Relaxed structures from a DFT study of Ca on Al's site next to Ca on Al's site in AlN (P63mc)

They can include metastable forms, forms that only their symmetry keeps from distorting, and reference structures, such as a clean host or a free molecule. Many lattices were held, and may come from another functional. Learned potentials proposed many of the starting structures, and made any amorphous part.

A supercell with the defect (78 Al, 2 Ca and 80 N atoms, charge +1, net moment 3 μB), relaxed in HSE06:
160
Lattice="-12.4285 0 0 6.2142 -5.3817 9.9579 -1.5536 13.4542 0" pbc="T T T"
Al -12.438 1.801 0.049
Al -9.325 1.798 0.02
Al -6.232 1.802 0.035
Al -3.121 1.803 0.042
Al -10.865 4.48 0.012
Al -7.77 4.478 0.001
Al -4.678 4.498 0.026
Al -1.556 4.49 0.025
Al -9.319 7.166 0.006
Al -10.869 9.868 0.049
Al -7.769 9.866 0.008
Al -6.212 12.543 0.024
Al -3.117 12.566 0.018
N -10.903 -0.876 1.878
N -7.754 -0.873 1.872
N -4.653 -0.894 1.911
N -1.558 -0.909 1.923
N -9.323 1.792 1.911
N -6.219 1.799 1.916
N -3.132 1.808 1.934
N 0.008 1.814 1.931
N -10.874 4.474 1.902
N -7.767 4.465 1.892
N -4.669 4.49 1.914
N -1.56 4.476 1.911
N -0.014 7.129 1.859
N -9.318 7.152 1.901
N -6.213 7.165 1.888
N -3.111 7.171 1.895
N -7.755 9.874 1.908
N -4.659 9.87 1.879
N -1.588 9.878 1.859
N -10.882 9.857 2.024
Al -0.075 8.921 2.33
Al -10.883 0.913 2.505
Al -7.766 0.91 2.508
Al -4.668 0.901 2.502
Al -1.562 0.903 2.464
Al -9.319 3.586 2.499
Al -6.214 3.586 2.506
Al -3.12 3.59 2.505
Al -0.003 3.595 2.509
Al -10.882 6.265 2.47
Al -7.752 6.251 2.479
Al -4.664 6.276 2.495
Al -1.572 6.26 2.482
Al -9.258 8.924 2.516
Al -6.189 8.956 2.451
Al -3.124 8.965 2.461
Al -7.769 11.683 2.463
Al -4.659 11.656 2.489
Al -1.558 11.664 2.479
Al -10.879 11.751 2.469
N -0.396 8.738 4.241
N -9.325 -1.506 4.307
N -6.137 8.947 4.341
N -6.21 -1.759 4.357
N -3.102 -1.795 4.392
N 0.014 -1.795 4.391
N -4.657 0.901 4.4
N -1.559 0.904 4.381
N -7.74 0.953 4.405
N 1.522 0.964 4.394
N -9.32 3.598 4.398
N -6.194 3.58 4.399
N -3.119 3.583 4.402
N -0.017 3.609 4.401
N -7.713 6.208 4.362
N -1.6 6.237 4.387
N -4.659 6.269 4.396
N 1.532 6.274 4.364
N -9.093 8.837 4.413
N -3.141 8.951 4.365
Ca 1.422 9.84 4.75
Al -7.655 9.889 4.819
Al -9.268 7.058 4.95
Al -4.65 -0.882 4.963
Al -1.555 -0.877 4.969
Al -7.759 -0.838 4.963
Al 1.543 -0.81 4.97
Al -9.324 1.803 4.977
Al -6.192 1.808 4.994
Al -3.107 1.794 4.977
Al -0.025 1.82 4.979
Al -7.745 4.448 4.992
Al -4.661 4.481 4.99
Al -1.58 4.456 4.994
Al 1.55 4.471 4.986
Al -0.045 7.035 5.007
Al -6.211 7.162 4.961
Al -3.127 7.164 4.983
Al -4.658 9.874 4.964
Al -1.69 9.903 5
N -5.843 -3.37 6.734
N -9.325 6.91 6.792
N -3.072 -3.577 6.863
N -0.044 -3.58 6.872
N -7.768 -0.901 6.884
N -4.624 -0.864 6.867
N -1.552 -0.893 6.872
N 1.516 -0.844 6.872
N -6.199 1.784 6.901
N -3.099 1.806 6.884
N -0.026 1.801 6.88
N 3.101 1.786 6.877
N -7.737 4.422 6.894
N 1.52 4.437 6.88
N -4.66 4.48 6.896
N -1.569 4.484 6.893
N -6.223 7.174 6.879
N -3.116 7.174 6.89
N -0.009 7.17 6.887
N 2.775 -3.403 7.008
Ca -9.261 9.017 7.293
Al -3.091 -1.784 7.469
Al -0.004 -1.776 7.476
Al -6.175 -1.661 7.504
Al 3.056 -1.647 7.54
Al -7.771 0.916 7.464
Al -4.636 0.919 7.473
Al -1.559 0.897 7.471
Al 1.529 0.937 7.47
Al -6.195 3.57 7.496
Al -3.113 3.589 7.49
Al -0.024 3.576 7.478
Al 3.1 3.578 7.457
Al -7.769 6.212 7.46
Al 1.553 6.22 7.472
Al -4.667 6.26 7.483
Al -1.571 6.261 7.486
Al -6.096 8.934 7.501
Al -3.118 8.959 7.486
Al -0.139 8.926 7.563
N -4.668 -4.478 9.368
N -1.563 -4.478 9.369
N 1.524 -4.498 9.421
N -6.216 -1.787 9.373
N -3.109 -1.8 9.364
N 0 -1.797 9.37
N 3.098 -1.767 9.41
N -4.653 0.887 9.367
N -1.558 0.89 9.369
N 1.545 0.9 9.367
N 4.651 0.891 9.358
N -6.206 3.586 9.414
N -3.116 3.589 9.4
N -0.012 3.585 9.376
N 3.096 3.58 9.354
N -7.778 6.281 9.356
N -4.668 6.273 9.392
N -1.557 6.277 9.376
N 1.546 6.277 9.369
N 4.649 -4.466 9.535
Al -6.218 1.766 9.929
Al 1.549 4.483 9.944
Al 4.636 4.492 9.925
Al -0.007 1.79 9.954
Al 3.099 1.791 9.95
Al -6.238 7.177 9.954
Al -3.107 7.184 9.952

A supercell with the defect (78 Al, 2 Ca and 80 N atoms, charge +1, net moment 1 μB), relaxed in HSE06:
160
Lattice="-12.4285 0 0 6.2142 -5.3817 9.9579 -1.5536 13.4542 0" pbc="T T T"
Al -12.414 1.801 0.033
Al -9.32 1.8 0.015
Al -6.206 1.801 0.045
Al -3.099 1.803 0.038
Al -10.878 4.475 0
Al -7.775 4.483 0.006
Al -4.665 4.495 0.025
Al -1.541 4.493 0.019
Al -12.426 7.171 0.004
Al -10.882 9.871 0.048
Al -1.557 9.864 0.006
Al -3.113 12.541 0.021
Al -6.209 12.564 0.016
N -10.892 -0.873 1.869
N -7.743 -0.875 1.876
N -4.661 -0.912 1.92
N -1.565 -0.893 1.908
N -9.321 1.793 1.905
N -6.224 1.812 1.927
N -3.09 1.806 1.929
N 0.002 1.801 1.916
N -10.875 4.47 1.896
N -7.765 4.473 1.897
N -4.664 4.486 1.912
N -1.552 4.475 1.902
N -9.311 7.128 1.856
N -6.215 7.169 1.891
N -3.113 7.165 1.885
N -0.004 7.154 1.9
N -7.737 9.877 1.856
N -4.667 9.87 1.877
N -1.569 9.873 1.906
N -10.869 9.859 2.023
Al -9.25 8.92 2.329
Al -3.136 8.956 2.449
Al -10.878 0.911 2.502
Al -7.762 0.913 2.503
Al -4.658 0.9 2.462
Al -1.553 0.905 2.498
Al -9.32 3.585 2.494
Al -6.212 3.592 2.507
Al -3.107 3.59 2.503
Al -0.003 3.591 2.502
Al -10.869 6.261 2.466
Al -7.755 6.257 2.476
Al -4.662 6.275 2.492
Al -1.571 6.259 2.482
Al -0.064 8.926 2.515
Al -6.202 8.964 2.458
Al -7.768 11.662 2.476
Al -4.665 11.656 2.487
Al -1.556 11.685 2.46
Al -10.874 11.752 2.469
N -8.932 8.735 4.238
N -9.321 -1.504 4.307
N -3.186 8.951 4.338
N -6.235 -1.799 4.389
N -3.115 -1.794 4.39
N -0.006 -1.755 4.353
N -4.664 0.895 4.381
N -1.561 0.91 4.396
N -7.739 0.963 4.393
N 1.527 0.956 4.397
N -9.316 3.594 4.391
N -6.196 3.597 4.399
N -3.125 3.574 4.397
N -0.012 3.604 4.4
N -7.728 6.23 4.382
N -1.613 6.215 4.363
N -4.662 6.273 4.392
N 1.571 6.271 4.361
N -0.231 8.839 4.412
N -6.184 8.948 4.363
Ca -10.747 9.842 4.752
Al -1.668 9.893 4.816
Al -0.056 7.059 4.948
Al -4.665 -0.884 4.966
Al -1.566 -0.878 4.959
Al -7.761 -0.811 4.969
Al 1.542 -0.834 4.96
Al -9.321 1.803 4.977
Al -6.19 1.816 4.98
Al -3.121 1.791 4.976
Al -0.018 1.816 4.981
Al -7.75 4.446 4.989
Al -4.654 4.487 4.988
Al -1.583 4.456 4.992
Al 1.552 4.468 4.982
Al -9.281 7.032 5.003
Al -6.199 7.159 4.979
Al -3.113 7.169 4.96
Al -7.637 9.899 4.997
Al -4.667 9.875 4.963
N -0.374 -3.366 6.73
N 0.001 6.905 6.789
N -6.175 -3.584 6.868
N -3.147 -3.575 6.862
N -4.671 -0.896 6.868
N -1.591 -0.861 6.862
N 1.552 -0.896 6.881
N -7.732 -0.844 6.871
N -6.199 1.816 6.886
N -3.128 1.79 6.886
N -0.006 1.788 6.879
N 3.116 1.784 6.881
N -1.589 4.424 6.894
N 1.583 4.434 6.877
N -7.758 4.474 6.889
N -4.66 4.488 6.892
N -9.316 7.166 6.884
N -6.209 7.171 6.887
N -3.1 7.18 6.877
N 3.435 -3.404 7.013
Ca -0.068 9.012 7.287
Al -6.214 -1.782 7.473
Al -3.125 -1.781 7.465
Al -0.04 -1.659 7.501
Al 3.154 -1.646 7.536
Al -7.745 0.934 7.473
Al -4.67 0.891 7.466
Al -1.569 0.927 7.461
Al 1.552 0.919 7.466
Al -6.201 3.595 7.489
Al -3.132 3.57 7.49
Al 0.002 3.581 7.456
Al 3.122 3.568 7.475
Al -1.557 6.213 7.458
Al 1.552 6.218 7.469
Al -7.755 6.256 7.482
Al -4.655 6.266 7.481
Al -3.229 8.939 7.498
Al -6.208 8.958 7.483
Al -9.187 8.924 7.56
N -4.655 -4.477 9.366
N -1.55 -4.476 9.364
N 4.685 -4.499 9.419
N -6.218 -1.8 9.367
N -3.107 -1.796 9.362
N 0.001 -1.788 9.369
N 3.107 -1.766 9.406
N -4.669 0.884 9.363
N -1.549 0.889 9.355
N 1.553 0.896 9.362
N 4.666 0.9 9.37
N -6.206 3.594 9.399
N -3.12 3.585 9.41
N 0.006 3.581 9.353
N 3.114 3.582 9.373
N -7.768 6.276 9.372
N -4.656 6.276 9.39
N -1.548 6.282 9.354
N 1.557 6.275 9.366
N 1.561 -4.468 9.53
Al -3.109 1.765 9.927
Al 0.001 1.791 9.946
Al -1.534 4.493 9.922
Al 1.554 4.482 9.942
Al -6.218 7.184 9.949
Al 3.107 1.787 9.951
Al -3.088 7.179 9.951
